Calculated properties

formula	symmetry	functional	result
KNaTeO3	#173	DFT-PBE	net magnetic moment 0.00 μB/atom
Ba5H2Se3F10	#1	r2SCAN+rVV10	density 5.10 g/cm³; energy above competing phases 27 meV/atom; cohesive energy 4.78 eV/atom